First-principles data

DFT (PBEsol) gives LaAuZn₂Al (Imm2, orthorhombic) a formation energy of -0.52 eV/atom.

r2SCAN meta-GGA predicts that Mn₆N (P-31m, trigonal) (ε_biax = -1.6% in the (0001) plane) has a lattice constant a of 4.346 Å, a lattice constant c of 4.120 Å, a density of 8.468 g/cm³, a mean distance to the nearest neighbour of 1.847 Å, a shortest distance from N to its first shell of neighbours of 1.847 Å and a longest distance from N to its first shell of neighbours of 1.847 Å.